Computed values

crystal & system & functional & remark & infrared intensity (per cell, field normal to the surface) [km/mol] \\
\hline
hydroxylated (101) face of α-cristobalite SiO2 with 4.9 OH nm⁻² present as single silanols & band of the antisymmetric Si-O stretch of O bonded to two Si (one mode per cell) at the reacting site before the step O-SiMe3* + [AlMe2(OiPr)]2 → O-Al2Me3(OiPr)2* + SiMe4 (earlier: SiMe3(NMe2) binds at O-H and loses NMe2 as HNMe2), 1.6 nm² per periodic cell & rev-vdW-DF2 & not checked against measurements & 340 \\
hydroxylated monoclinic HfO2(001), with 7.6 bridging OH per nm² & band of the bend of OH bonded to two Hf (the 3rd highest in wavenumber of 3 such; 3 modes per cell) at the reacting site before the step O-H* + O-HfCl3* → (O)2HfCl2* + HCl (earlier: HfCl4 binds at O-H and loses Cl as HCl; one surface proton had also moved), 1.1 nm² cell & r²SCAN+rVV10 & not checked against measurements & 18 \\